DFT results

- monoclinic ZrO2 (P21/c), vacancy of O next to interstitial H, charge -2, spin 1/2, on the O site with 4 Zr at a mean 2.21 Å, about C1 symmetry, nucleus: Zr with 6 O at 2.08 to 2.27 Å, 3.44 Å from the atom with the most spin: hybrid DFT (HSE06) (remark: hardly checked against measurements for such a metal; much of the isotropic part may be the PAW potential's error; the isotropic part is numerically unsure by about 3 MHz; the orbital term is left out, and may be large; the isotropic part lacks core polarization) ⁹¹Zr isotropic hyperfine coupling constant -26.5 MHz